Simulation summary

dual cation-doped m-ZrO2 (P21/c) with Gd on 6.25% and Ce on 3.12% of cation sites and charge-compensating vacancies on 1.56% of O sites, fully relaxed, single Zr29Gd2CeO63 SQS by r2SCAN => average clamped static dielectric constant 20.9, smallest principal component of the clamped static dielectric tensor 17.6, middle eigenvalue of the static dielectric tensor at fixed strain 21.8, maximum principal static dielectric constant, strain-clamped 23.2
(111) face of bare copper, ordered monolayer of the sulfonic acid C6H6O3S (R-SO3H → RSO3* + ½ H2, R = phenyl), coverage 5.21 molecules nm⁻², 2 per surface cell by r²SCAN+rVV10 on rev-vdW-DF2 geometries (remark: this kind of calculation missed its lab check; such changes were mostly too negative) => work-function modification Δϕ due to the coating -1.96 eV
isolated neutral Ni–Xe atom pair, state: lowest found, energy reference: free atoms by scalar-relativistic Hartree-Fock (remark: not checked against measurements) => pair interaction energy at an interatomic distance of 0.3 Å 9225.3 eV, pair interaction energy at an interatomic distance of 0.35 Å 6204.4 eV, pair interaction energy at an interatomic distance of 0.4 Å 4362.3 eV, pair interaction energy at an interatomic distance of 0.45 Å 3101.0 eV, pair interaction energy at an interatomic distance of 0.5 Å 2209.8 eV, pair interaction energy at an interatomic distance of 0.6 Å 1203.8 eV
CH3(ads) → CH2(ads) + H(ads) on the Mo(111) surface by r²SCAN+rVV10//rev-vdW-DF2 (remark: not checked against measurements) => reaction energy with each species adsorbed separately -0.08 eV